Simulation summary

| formula | symmetry | functional | heat of formation [eV atom⁻¹] |
|---|---|---|---|
| Mg2LaNbO6 | I4/m | MACE-MPA-0 (machine-learned potential) | -2.49 |
| Sr3GeO5 | P-43m | GGA-PBEsol | -2.60 |